First-principles data

* Y4ZrRh5 (P4/mmm, No. 123): r2SCAN CIELAB a* − b* -5.0
* NiAs-type chromium monoantimonide: r2SCAN CIELAB a* − b* -3.5
* BaRh2Ga2 (I4/mmm): r2SCAN CIELAB a* − b* 5.5
* Fe2Co3Al (Cmmm, No. 65): r2SCAN CIELAB a* − b* -3.3
* Zr6RuO (P-1, No. 2): r2SCAN CIELAB a* − b* -2.0
* RbSn2Sb2 (R-3m, No. 166): r2SCAN+rVV10 CIELAB a* − b* 13.6
* A15 V3Ge (Pm-3n, No. 223): r2SCAN CIELAB a* − b* -0.2
* LuCo3Be2 (P6/mmm, No. 191), wavelength: 633, thickness: 10: PBEsol CIELAB a* − b* -10.1
* CaLa2Bi2 (I4/mmm, No. 139): r2SCAN CIELAB a* − b* 1.4
* Fe6Al2C (P4/mmm, No. 123): r2SCAN CIELAB a* − b* -5.5
* Ac3Pt7Cu2 (R-3m, No. 166): r2SCAN CIELAB a* − b* -5.8
* Ti5VC3 (C2/m, No. 12): r2SCAN CIELAB a* − b* -8.0